Simulation summary

compound	space group	theory	wavelength (dip in reflectance) [nm]	reflectance (dip in reflectance) [%]
MoFeCo6	P4/mmm	DFT-r2SCAN	420	63
palladium diselenide (PdSe2)	R-3m	r²SCAN+rVV10	400	58
Sr2AgGe2	C2/m	DFT-r2SCAN	610	38
ZrPtAl	P-62m	DFT-r2SCAN	550	52
La2Pt4Ga3Si	P-4m2	DFT-r2SCAN	520	44
SrPtRuO6	P312	DFT-r2SCAN	620	9
Sc2PS	R-3m	DFT-r2SCAN	750	13
FePd2Zn	P4/mmm	DFT-r2SCAN	530	52